Compound  Symmetry  Case  Functional  Remark  Result
CaCoRuGe2  C2  -  DFT-r2SCAN  -  volume per atom 17.1 Å^3/atom
ZrTiGe2O8  I-4  +2.4% biaxial strain in the (001) plane, other dimensions held  mBJ  doubtful  electron band mass 3.90 m_0